Q: What does r²SCAN+SOC give for Pt$_3$Pd$_3$GeSi$_2$ [P-62m, No. 189]?
A: The formation energy is -0.61 eV per atom.

Q: What does BLYP give for Pd5Tl [Cmmm]?
A: The formation energy is -0.09 eV per atom.